DFT results

At the r²SCAN on HSE06 geometries level, Cu_Y in bixbyite yttrium(III) oxide (charge +1, spin 1/2, on the Y site with 6 O at a mean 2.28 Å, about C1 symmetry, nucleus: Y with 6 O at 2.21 to 2.44 Å, 2.33 Å from the atom with the most spin) (remark: hardly checked against measurements for such a metal; the isotropic part lacks core polarization) shows an isotropic HFCC of ⁸⁹Y of 6.46 MHz and an axial component b of the ⁸⁹Y hyperfine tensor (where A∥ = a + 2b) of 0.19 MHz.